reaction Ti(C6H6)2* → Ti(cyclo[CCHCHCHCHCH])(C6H6)* + H* on Si/Ti-terminated Ti5Si3(0001); r2SCAN+rVV10//rev-vdW-DF2 (remark: the same calculation in rev-vdW-DF2 missed its lab check; run without spin, with rev-vdW-DF2's change with spin added; the program warned about an electronic state); Ea from the adsorbed reactant 0.12 eV; transition-state energy relative to the gas-phase reactant -2.57 eV
C₂H₆* → 2 CH₃* on Al-terminated NiAl(100); RPBE//rev-vdW-DF2; Ea from the adsorbed reactant 2.17 eV; transition-state energy relative to the gas-phase reactant 2.25 eV
the reaction AlH2(EtCp)* → AlH2* + (EtCp)* on Al-terminated Ni2Al3(10-11); r2SCAN+rVV10//rev-vdW-DF2 (remark: the same calculation in rev-vdW-DF2 missed its lab check; an adsorbate's ring lies on the surface, and has nearly left its metal); Ea from the adsorbed reactant 0.63 eV
the reaction Ti(N(CH3)2)2Cl* → Ti(N(CH3)2)2* + Cl* on Si/Ti-terminated C54-TiSi2(131) (axes a < b < c); r2SCAN+rVV10//rev-vdW-DF2 (remark: the same calculation in rev-vdW-DF2 missed its lab check; the barrier may be too low, as DFT didn't follow the whole path); Ea from the adsorbed reactant 1.02 eV
reaction SiH₂I₂* → SiH₂I* + I* on Si-terminated tetragonal MoSi₂(112) precovered with 2.4 (CH₃)₃CN per nm², slab cell with a surface area of 1.65 nm²; r2SCAN+rVV10//rev-vdW-DF2 (remark: the same calculation in rev-vdW-DF2 missed its lab check on clean surfaces' barriers); Ea from the adsorbed reactant 0.44 eV; ETS − E(separately adsorbed products) 1.66 eV
the reaction (CH3)3CNH2* → CH3C(CH2)(CH3)NH2* + H* on Rh(111) precovered with 2.5 Me-amd per nm², 1.57 nm² cell, Me-amd: N,N'-dimethylacetamidinate; r2SCAN+rVV10//rev-vdW-DF2 (remark: the same calculation in rev-vdW-DF2 missed its lab check on clean surfaces' barriers; the slab's lower magnetic state isn't used); Ea from the adsorbed reactant 0.69 eV
reaction Mo(CH2CHCH2)Cp(CO)2* → Mo(CH2CCH2)Cp(CO)2* + H* on Mo(321) precovered with 1.8 (Cp) per nm², slab cell with a surface area of 1.67 nm²; r2SCAN+rVV10//rev-vdW-DF2 (remark: the same calculation in rev-vdW-DF2 missed its lab check on clean surfaces' barriers; an adsorbate's ring lies on the surface, and has nearly left its metal; it may split as it lands); Ea from the adsorbed reactant 1.25 eV
elementary step SiI₃CH₂CHCH₂* → CH₂CHCH₂* + SiI₃* on CoSi₂(110) with mixed Co/Si termination; r2SCAN+rVV10//rev-vdW-DF2 (remark: the same calculation in rev-vdW-DF2 missed its lab check); Ea from the adsorbed reactant 1.40 eV; transition-state energy relative to the gas-phase reactant -0.61 eV
CF₂C(OH)CHC(CF₃)OH* → CF₃C(O)CHC(CF₂)OH* + H* step on the (001) face of Al/Cu-terminated η2-CuAl, indexed with b < c < a; RPBE//rev-vdW-DF2; Ea from the adsorbed reactant 0.83 eV; transition-state energy relative to the gas-phase reactant 0.03 eV
Me-amd elimination, SiI₂N(C(CH₃)(NCH₃))(CH₃)* → Me-amd* + SiI₂*, on Ni/Si-terminated NiSi(010) (b < a < c axis convention), Me-amd: N,N'-dimethylacetamidinate; optB88-vdW//rev-vdW-DF2 (remark: the same calculation in rev-vdW-DF2 missed its lab check); Ea from the adsorbed reactant 1.00 eV
reaction AlH3(N(CH3)3)* → AlH2(N(CH3)3)* + H* on Al/Ir-terminated IrAl(110) precovered with 2.9 PF3 per nm², slab cell with a surface area of 1.02 nm²; r2SCAN+rVV10//rev-vdW-DF2 (remark: the same calculation in rev-vdW-DF2 missed its lab check on clean surfaces' barriers; a bond is so stretched that an adsorbate may be little more than its pieces; it may split as it lands); Ea from the adsorbed reactant 0.16 eV
the reaction CoCp2* → Co(cyclo[CCHCHCHCH])(Cp)* + H* on Co/Si-terminated CoSi(100) precovered with 5.1 CH3 per nm², 1.56 nm² cell; r2SCAN+rVV10//rev-vdW-DF2 (remark: the same calculation in rev-vdW-DF2 missed its lab check on clean surfaces' barriers; the slab's lower magnetic state isn't used); Ea from the adsorbed reactant 0.06 eV; difference in gas-referenced transition-state energy between the covered and clean surfaces (covered − clean) 0.66 eV